Computed values

Crystal  Symmetry  Functional  Remark  Result
La6As2TeSe3  C2/m  r2SCAN+rVV10  metallic, and in good metals electrons carry most of the heat  ratio of bulk to shear moduli (K/G) 1.84; longitudinal wave velocity 4.40 km s⁻¹; transverse elastic wave velocity v_t 2.47 km s⁻¹; average speed of sound 2.75 km s⁻¹; Debye temperature θ_D 265 K; lower limit of lattice thermal conductivity 0.54 W/mK
SrCu2Ag  R3m, #160  r²SCAN  -  absorption cross section per unit volume of a small sphere in water from 400 to 700 nm 29 μm²/μm³; absorption cross section per unit volume of a small sphere in water from 700 to 1350 nm 5.5 μm²/μm³
K2MgCrF6  I4/mmm  r2SCAN+U shifted to the HSE06 gap  -  long-wavelength index of refraction 1.43; ion-clamped dielectric constant 2.06; optical constant n at 589 nm 1.44; optical anisotropy Δn in the long-wavelength limit 0.000; Δn at 589 nm 0.001; Abbe coefficient 96
Li2Rh3B2  Pbam, #55  r²SCAN  metallic, and in good metals electrons carry most of the heat  ratio of bulk to shear moduli (K/G) 1.98; longitudinal wave velocity 6.23 km s⁻¹; transverse elastic wave velocity v_t 3.42 km s⁻¹; average speed of sound 3.81 km s⁻¹; Debye temperature θ_D 511 K; lower limit of lattice thermal conductivity 1.5 W/mK